First-principles data

Calculations on Mo4Al3 intermetallic [No. 139] with PET-OMat-S (machine-learned potential) yield a bulk modulus of 172 GPa.